Crystal  Case  Theory  Remark  Result
aqueous-phase silicon–nitrogen bond scission by OH⁻ in silicon oxynitride modeled as the Si(OSiH3)2(NH2)-NHSiH3 cluster  3 further explicit waters, etchant at 1 mol/L, associative path  LC-ωPBE-D3(BJ)/SMD//B3LYP-D4  this method missed its lab check  G(reactant complex) − G(separated reactants) at 25 °C 36.2 kJ/mol; G_rel of the 1st TS (forming Si–O bond, 25 °C, zero at separated reactants) 55.7 kJ/mol; Gibbs energy change from the separated reactants to the first intermediate (adduct) at 25 °C 17.2 kJ/mol; Gibbs free energy of the second transition state (H transfer) relative to the separated reactants at 25 °C 47.5 kJ/mol; ΔG(IM2) relative to isolated reactants (adduct, T = 25 °C) 42.7 kJ/mol; Gibbs free energy change from the isolated reactants to transition state 3 (silicon–nitrogen bond scission) at 25 °C 48.0 kJ/mol
amorphous In-Ga-Zn oxide (In:Ga:Zn = 2:1:3)  Ga atom (bonded to 4 O; 3.44 Å from the defect) at an O vacancy (charge +2; the missing O was bonded to 1 In, 1 Ga and 2 Zn; nearest metals Zn at 2.1 Å, Zn at 2.2 Å, In at 2.4 Å, Ga at 2.5 Å and In at 3.0 Å)  r2SCAN  not checked against measurements; a learned potential made the glass; without the cell's charged background, about 0.2 eV higher per unit of positive charge; with the core hole its sign may differ  initial-state chemical shift of the Ga 1s binding energy from its mean in the defect-free film 0.16 eV; initial-state chemical shift of the Ga 1s XPS binding energy from the same atom's defect-free value 0.26 eV